Calculated properties

cubic InSn₃ intermetallic (Fm3̄m, no. 225), +1.6% [111] uniaxial strain, lateral dimensions fixed by DFT-LDA -> average DOS within approximately ±0.2 eV of the Fermi level 0.566 states/eV per atom
monoclinic thallium zinc zirconium sulfide Tl₂ZnZrS₄ (C2/m, no. 12), under biaxial strain of +2% in the (001) plane by PET-MAD-S 1.6 (machine-learned potential) -> strain energy E_s 2.808 meV atom⁻¹, avg. in-plane stress (+ = tension) 0.938 GPa
In2Ga5P7 (R3m), +1.5% biaxial strain in the (0001) plane by GGA-PBE -> mean atomic volume 22.9 Å³ per atom
orthorhombic ruthenium manganese oxide RuMnO₄ (Pmmm, no. 47), under biaxial strain of -1% in the (001) plane by SevenNet-l3i5 (machine-learned potential) -> mean atomic volume 10.2 Å³ per atom
Ti2CrN3 (C2/m) by r2SCAN meta-GGA -> average DOS within approximately ±0.4 eV of the Fermi level 0.416 states/eV per atom, DOS spin polarization near E_F -5.00 %, maximum site-projected spin moment 2.374 μB
orthorhombic yttrium scandium gallium nitride Y₂Sc₅GaN₈ (C222, no. 21) by HSE06 hybrid DFT -> computed minimum direct band gap 1.372 eV
wolframite-type scandium tantalate by BLYP -> ΔE_f -3.52 eV/atom
tetragonal thorium rhodium silicide ThRh₂Si₂ (I4/mmm, no. 139), under biaxial strain of +2.4% in the (100) plane by r2SCAN meta-GGA -> lowest q = 0 optical phonon frequency ν_opt (minus sign if imaginary) 105.3 cm-1